[DFT (r2SCAN)] Sc-Mg-Zn compound Sc2MgZn (P4/mmm, No. 123): shear modulus = 33.2 GPa, Young's modulus = 84.5 GPa, Poisson ratio = 0.27, density = 3.56 g/cm³, hydrostatic bulk modulus = 61.2 GPa, universal anisotropy index = 4.3
[r²SCAN+U+rVV10] Br4 I2 Mn1 Tl2 (C2/m, No. 12): quadrupole coupling size (Br) = 220 MHz, highest NQR line (Br) = 110 MHz
[hybrid DFT (HSE06)] gallium uranium chloride (Ga2UCl6) (P2_1/c, No. 14): theoretical band gap = 3.11 eV
[DFT (r2SCAN)] F6 H1 Hg1 Li2 (C2/m, No. 12): energy above hull = 4 meV/atom, cohesive energy = 3.25 eV/atom, density = 5.10 g/cm³, formation energy with spin-orbit coupling = -2.133 eV/atom